DFT results

formula	symmetry	system	theory	lowest zone-center optical phonon frequency (negative if imaginary) [cm-1]
rhombohedral InGa6P7	R3m	-1% biaxial strain in the (0001) plane	MACE-MPA-0 (machine-learned potential)	38.51
tetragonal In4AlPBi4	I-4m2	-	r²SCAN	24.25